Computed values

crystal	symmetry	case	functional	remark	substitution energy E<sub>sub</sub> [eV]
ThSi2-type YSi<sub>2</sub>	-	Ce<sub>Y</sub> defect, substituted fraction x = 1/10	PET-OMat-S (machine-learned potential)	-	-0.4
Ni4 Ti3	R-3, rhombohedral	Zr<sub>Ti</sub> defect, substituted fraction x = 1/12	HSE06	doubtful: it includes the strain energy of another functional's geometry	0.0